Calculated properties

DFT (r2SCAN) predicts that Sc3AsTe3 in #11 has a volume of 27 Å³/atom.
BEEF-vdW predicts that the (11-20) surface of ScPo in P63/mmc (6.0 Å film) (remark: doubtful: it includes the strain energy of another functional's geometry) has a surface energy of 0.3 J/m2.
hybrid DFT (HSE06) gives Ag substituting for Cu in V2CuAl in P4/mmm (1 in 8) a density of states within about 0.4 eV of the Fermi level of 0.635 states/eV per atom.
hybrid DFT (HSE06) predicts that MgZr2In in I4/mmm has a computed band gap of 0.0 eV.
r²SCAN+D3(BJ) predicts that a neutral O interstitial in InAl5As6 in P1 (36-atom cell, from the pure elements) (remark: doubtful: it includes the strain energy of another functional's geometry) has a formation energy of -1.7 eV.
DFT (r2SCAN) predicts that the (10-10) surface plane of Cs2PbCl6 in #164 (18.9 Å thick) has an ionization potential of 6.7 eV.
DFT (r2SCAN) gives the (11-20) surface plane of ZnAl4As4Se in #160 (8.0 Å thick) a surface energy of 0.8 J/m2.
DFT (r2SCAN) gives the (110) surface of Au2GaSn2 in Cmc21 (8.1 Å film) a work function of 4.3 eV.
HISS predicts that the (110) surface plane of Pb2SeO4F2 in #15 (8.7 Å thick) has an ionization potential of 7.4 eV.
DFT (PBEsol) gives a Ga-on-Al substitution (site 4 of 4) in TiAg2Al9 in #123 (Ga doping level: 5.56%) a density of states within about 0.4 eV of the Fermi level of 0.404 states/eV per atom.
PBEsol+SOC predicts that the (11-20) surface of Rh2Co3Ni in P3m1 (3.9 Å film) has a magnetic moment of 1.3 μB/atom.
HSEsol predicts that N substituting for C in Ti3AlC in Cmcm (1 in 6) has a density of states within about 0.4 eV of the Fermi level of 0.471 states/eV per atom.
DFT (r2SCAN) predicts that LaAuS2 in #12 (remark: doubtful) has a hole mass (harmonic mean over directions) of 1.033 m_e.
MACE-MPA-0 (machine-learned potential) predicts that a neutral vacant Ru site in MgRuAs in #62 (vs. pure elements, 24 atoms/cell) has a formation energy of 0.7 eV.
r²SCAN-L predicts that Lu2Pt in #62 (remark: doubtful: it includes the strain energy of another functional's geometry) has a formation energy of -1.0 eV/atom.
TASK gives the (001) surface plane of pyrite-type SiN2 (6.7 Å thick) a share of 589 nm light that the free film absorbs of 0.000 % and a share of 193 nm light that the free film absorbs of 3.664 %.